Computed values

[r²SCAN] Al2GaGe2IrSc3 in Amm2: bulk modulus B = 115 GPa
[r2SCAN+rVV10] C12H12CdI2N6 in P-1: mean Bader atomic volume of cadmium = 17.4 Å³, mean Bader atomic volume of carbon = 9.5 Å³, mean Bader atomic volume of nitrogen = 14.9 Å³, mean Bader atomic volume of hydrogen = 6.3 Å³, mean Bader atomic volume of iodine = 47.2 Å³
[r²SCAN] CrLa2N4 in Pnma: occupation n_2p per N atom = 3.9, band center ε_2p − E_VBM of occupied N states = -2.22 eV
[r²SCAN] Al4CoGdSi2 in P4/mmm: shortest Si–Si distance = 2.30 angstrom, shortest Co–Al distance = 2.41 angstrom, shortest Gd–Si distance = 3.10 angstrom
[r²SCAN] AlBa4Zn4 in P42/n: atomic volume = 33.4 Å³/atom
[r²SCAN] Co4Ga5Mn in P4/mmm: volume scaling exponent of the magnetic moment = 1.97, bulk modulus = 153 GPa
[r²SCAN] INa2O6Y in P21/c: me* = 0.75 m_e
[r²SCAN] AuCa5Si2 in I4/mcm: bulk modulus B = 43 GPa